First-principles data

triclinic Cu11NiLa (P-1), neutral V_Cu defect (next to 12 Cu, 1 La and 1 Ni), 26-atom simulation cell
functional: r2SCAN meta-GGA
mean radial displacement of the defect's first coordination shell (positive outward): -0.003 Å
largest displacement of a host atom: 0.154 Å

tetragonal Tl2MgSiTe4 (I-42m), neutral V_Si defect, 32-atom simulation cell
functional: DFT (PBEsol)
mean radial displacement of the defect's first coordination shell (positive outward): -0.447 Å
largest displacement of a host atom: 0.609 Å

orthorhombic Mo2TiWS8 (Pmm2), neutral V_Mo defect (site 1 of 2), 24-atom simulation cell
functional: r2SCAN+D3(BJ)
mean radial displacement of the defect's first coordination shell (positive outward): 0.040 Å
largest displacement of a host atom: 0.103 Å

tetragonal PdTl2Br4 (P4/mmm), neutral Tl_Pd defect, 28-atom simulation cell
functional: r2SCAN meta-GGA
mean radial displacement of the defect's first coordination shell (positive outward): 0.267 Å
largest displacement of a host atom: 0.286 Å

tetragonal ordered CdS0.75Te0.25 (P-4m2), neutral V_Cd defect (next to 2 S and 2 Te), 32-atom simulation cell
functional: r2SCAN meta-GGA
mean radial displacement of the defect's first coordination shell (positive outward): -0.224 Å
largest displacement of a host atom: 0.332 Å

tetragonal BiIn3Te4 (I4/mmm), neutral V_Bi defect, 32-atom simulation cell
functional: r2SCAN meta-GGA
mean radial displacement of the defect's first coordination shell (positive outward): 0.020 Å
largest displacement of a host atom: 0.091 Å

rhombohedral Cs3PS3 (R3m), neutral P_S defect, 28-atom simulation cell
functional: HSE06 hybrid DFT
mean radial displacement of the defect's first coordination shell (positive outward): -0.175 Å
largest displacement of a host atom: 0.275 Å

MgY2S4 (Cmc21), neutral Y-on-Mg antisite, 28-atom cell
functional: DFT (PBEsol)
mean radial displacement of the defect's first coordination shell (positive outward): 0.072 Å
largest displacement of a host atom: 0.126 Å